Calculated properties

formula  symmetry  method  mixing energy relative to Sr2SnSb2 and Sr2SnP2 in the Cmc21 structure [meV/atom]
monoclinic Sn2Sr4Sb3P  Cm  r²SCAN  29.11